Calculated properties

When the reaction Hf-O + H2O → Hf-OH + H-O of one molecule with one Hf-O bond in HfO2 glass (at one 2.21 Å bond picked as typical, with the attacked Hf bonded to 6 O, and the leaving O to 4 Hf at angles of 92°, 97° and 121° to the bond, with the molecule beside it, before it reacts) is calculated with r2SCAN+rVV10 (remark: a learned potential made the glass; other bonds change too), the leaving-group distance d(Hf–O_lg) at the attacked Hf is 2.27 Å, the distance of the molecule's oxygen atom from the attacked hafnium atom is 2.37 Å, the separation of the migrating hydrogen from the molecule-derived oxygen is 1.02 Å and the r(leaving O···transferred H) is 2.39 Å. We ran r2SCAN+rVV10 on the reaction Hf-O + NH3 → Hf-NH2 + H-O of one molecule with one Hf-O bond in HfSiO4 glass (post-reaction configuration for one typical 2.16 Å bond, original first shell of the attacked Hf: 7 O, of the leaving O: 3 Hf at 90° and 147° to the bond) (remark: a learned potential made the glass; other bonds change too; the attacked bond doesn't fully break) and found that its leaving-group distance d(Hf–O_lg) at the attacked Hf is 2.28 Å, its distance of the molecule's nitrogen atom from the attacked hafnium atom is 2.45 Å, its separation of the migrating hydrogen from the molecule-derived nitrogen is 2.56 Å and its r(leaving O···transferred H) is 0.97 Å.